IrAl(100) slab (space group Pm-3m), Al termination, Ir site 1.50 Å deeper than the outermost atom, 17.9 Å slab with Ir-terminated back face, cleaved at a 1.50 Å interplanar gap, geometry optimized with 1×1 periodicity | r²SCAN | outward displacement from the bulk site: 0.10 Å | lateral displacement from the bulk site: 0.00 Å | Bader charge: -2.56 e | shortest Ir-Al distance: 2.593 Å
titanium disilicide(110) slab (space group Fddd), C54 structure, axes b < a < c, 16.5 Å slab, relaxed in the 1×1 cell, cut between atomic planes 0.72 Å apart, with Si outermost on both sides, for the outermost Si atom | r²SCAN (remark: r2SCAN probably overstates the clean faces' magnetism) | outward displacement from the bulk site: 0.07 Å | lateral displacement from the bulk site: 1.95 Å | Bader charge: -0.56 e | shortest Si-Si distance: 2.375 Å
cobalt disilicide, B step edge (close-packed, triangular microfacet) on the (111) face, structure: fluorite (C1), reconstruction: none, terrace termination: full Si-Co-Si layer, step height: one layer, vicinal surface: (110), terrace width: 4.3 Å, edge termination: third lowest in PBEsol energy at mid-range μ, least coordinated atom: Co (CN 4), Si deficiency relative to bulk and terraces: 1 per period, reported site: Si (CN 5, cutoff 2.76 Å) | GGA-PBEsol | outward displacement from the bulk site (normal to the vicinal surface): -0.21 Å | mean change in its bond lengths from the bulk: -3.6 %
tungsten carbide(10-10) slab (space group P-6m2), WC-type structure, 17.7 Å slab, relaxed in the 1×1 cell, cut between atomic planes 1.68 Å apart, with C outermost on one side and W on the other, on the side cut with W outermost, for the outermost C atom | r²SCAN | outward displacement from the bulk site: 0.97 Å | lateral displacement from the bulk site: 1.42 Å | Bader charge: -1.42 e | shortest C-W distance: 2.082 Å
nickel monoaluminide(110) slab (space group Pm-3m), 16.2 Å thick slab, relaxed (1×1) surface cell, cleaved between planes 2.02 Å apart, both surfaces terminated by Ni and Al, Ni atom 2.12 Å below the topmost atom | r²SCAN | outward displacement from the bulk site: -0.01 Å | lateral displacement from the bulk site: 0.00 Å | Bader charge: -1.67 e | shortest Ni-Al distance: 2.467 Å
rhodium (space group Fm-3m), step edge parallel to [010] between (100) terraces, unreconstructed monatomic step, vicinal (301) surface, terrace width 5.7 Å, Rh atom with coordination number 6 (cutoff 3.20 Å) | GGA-PBEsol | outward displacement from the bulk site (normal to the vicinal surface): -0.16 Å | mean change in its bond lengths from the bulk: -2.7 % | centre of its occupied d states (relative to the Fermi level): -2.18 eV
ruthenium aluminide (space group Pm-3m), step (edge ∥ [011]) on the (100) surface (Al termination), unreconstructed, stoichiometric single-layer step, from vicinal (3 -1 1) with terrace width 6.3 Å, most stable edge termination in PBEsol at midpoint chemical potentials, its lowest-coordinated atom being 6-fold coordinated Al, for the 13-fold coordinated Al atom (3.09 Å cutoff) | GGA-PBEsol | outward displacement from the bulk site (normal to the vicinal surface): -0.05 Å | mean change in its bond lengths from the bulk: -0.9 %
Cu (space group Fm-3m), kink in the B step (close-packed, with a triangular microfacet) on the (111) surface, unreconstructed, from the vicinal (9 11 5) surface with kinks 6.3 Å apart and terraces 7.3 Å wide, mean over the Cu atoms with 9 neighbours within 3.03 Å | GGA-PBEsol | outward displacement from the bulk site (normal to the vicinal surface): -0.01 Å | mean change in its bond lengths from the bulk: -0.6 % | centre of its occupied d states (relative to the Fermi level): -2.58 eV